Task: estimate the GGA-PBEsol result for NbMo3Fe8 in P3m1, trigonal (remark: doubtful).
Answer: lattice parameter a 4.637 angstrom and lattice constant c 7.672 angstrom